Compound  Space group  System  Theory  Result
diamond cubic Si  Fd-3m  interstitial Fe next to interstitial H, charge 0, spin 3/2, about Cs symmetry, nucleus: Si with 4 Si at 2.34 to 2.35 Å, 4.83 Å from the atom with the most spin  DFT-HSE06  net unpaired spin inside the atomic Voronoi polyhedron 0.025 electrons; net s-electron spin within the atom's projector augmented-wave sphere 0.003 electrons; p-projected spin magnetization within the atom's PAW sphere 0.011 electrons
4H-SiC  -  W on the Si site, 4H polytype, charge +1, spin 1/2, on the quasi-cubic site of Si, about Cs symmetry, nucleus: W with 4 C at 1.98 to 2.01 Å, part of the defect and with the most spin  DFT-HSE06  net unpaired spin inside the atomic Voronoi polyhedron 0.706 electrons; net s-electron spin within the atom's projector augmented-wave sphere 0.059 electrons; d contribution to the site's PAW-sphere spin magnetisation 0.657 electrons; f-electron spin density integrated over the atomic PAW sphere -0.001 electrons